At the DFT (PBEsol) level, a neutral Rb-on-Cs antisite in CsRb2Ag3As2 (space group R-3m) (32-atom cell, from the pure elements) shows a defect formation enthalpy ΔHf of 0.17 eV.

At the DFT (r2SCAN) level, a neutral Li interstitial in Cd2HgZn3S6 (space group P3m1) (36-atom cell, from the pure elements) (remark: doubtful) shows a defect formation enthalpy ΔHf of 0.02 eV.